1. tungsten carbide (WC) (P-6m2), F interstitial, under 1 bar each of HF and H2, if no compound forms: r²SCAN+rVV10 on rescaled r²SCAN geometries (remark: not checked against measurements) log10 of the equilibrium concentration of dissolved F in atoms per host atom at 100 °C -73.3, log10 of the equilibrium concentration of dissolved F in atoms per host atom at 400 °C -43.1, log10 of the equilibrium concentration of dissolved F in atoms per host atom at 800 °C -29.1